First-principles data

Cs4Na3CaSbTe3 (P21/m) / r²SCAN+rVV10 / magnetic moment per atom 0.0 μB per atom
ZrTaS4 (Pmc21) / rev-vdW-DF2 / magnetic moment per atom 0.0 μB per atom